First-principles data

aqueous reaction H2O + H16GeOSi9 (SMILES O[Si]12[SiH2][SiH]3[SiH2][SiH]([SiH2][SiH]([SiH2]3)[GeH2]1)[SiH2]2) → H18GeO2Si9 (SMILES O[Si]1(O)[SiH2][SiH]2[SiH2][SiH]([GeH3])[SiH2][SiH]([SiH2]2)[SiH2]1), solutes in molecular (undissociated) form, 1 M in pure water, implicit solvation only by LC-ωPBE-D3(BJ)/SMD//B3LYP-D4 (remark: checked against only a few measurements) → free-energy change ΔG from reactants to products at 25 °C -30.0 kJ mol⁻¹
reaction HBr + Se(GeH3)(GeH2OH) → SeH(GeH3) + GeH2Br(OH) in aqueous solution, solutes in molecular (undissociated) form, 1 M in pure water, implicit solvation only by PBE0-D3(BJ)/SMD//B3LYP-D4 (remark: checked against only a few measurements) → free-energy change ΔG from reactants to products at 25 °C -27.8 kJ mol⁻¹